Calculated properties

| Compound | Space group | Method | Remark | Result |
|---|---|---|---|---|
| ScRhAgAu | Pmmm | r2SCAN-L | - | density of electronic states g(E) within roughly 0.2 eV on either side of the Fermi level 0.139 states/eV per atom |
| CaLaPtCu | Amm2 | WC | - | density of electronic states g(E) within roughly 0.2 eV on either side of the Fermi level 0.710 states/eV per atom; average Fermi velocity 3.711 10⁵ m/s |
| Zn6S3Se2Te | P-4m2 | GGA-PBEsol | without LO-TO splitting | highest optical phonon frequency at Γ 309 cm^-1 |
| Pt3TeO2Se3 | Cm | rVV10 | - | K_0 49 GPa |
| Ga2Al3BN2As4 | Cm | PET-MAD-S 1.6 (machine-learned potential) | - | K_0 87 GPa |
| Pb2GeSSe2 | I4mm | rev-vdW-DF2 | - | theoretical minimum vertical band gap 0.978 eV |
| PdTeI2 | P21/m | DFT-LDA | - | density of electronic states g(E) within roughly 0.4 eV on either side of the Fermi level 0.224 states/eV per atom |
| RbRhTe2 | R3m | rev-vdW-DF2 | doubtful | directionally averaged hole effective mass (harmonic mean) 0.740 m0 |
| SrLaAg2Ge2 | P-3m1 | r²SCAN | - | density of electronic states g(E) within roughly 0.2 eV on either side of the Fermi level 0.575 states/eV per atom; orientationally averaged unscreened plasma frequency 2.981 eV; Drude ħω_p (ab-plane component) 3.543 eV; intraband plasma energy for polarisation parallel to the c axis 1.245 eV; mean ρ_0 × λ over crystal directions 25.79 10⁻¹⁶ Ω m²; ρλ perpendicular to the c-axis 18.27 10⁻¹⁶ Ω m² |
| ordered Zr0.5Ti0.5SeTe | P3m1 | r2SCAN+D3(BJ) | - | volume per atom 26 A^3/atom |
| Nb4VZn | Amm2 | GGA-PBEsol | - | K_0 176 GPa |
| MnIr3 | P2/m | GGA-PBEsol | - | magnetic moment 0.0 μ_B/atom |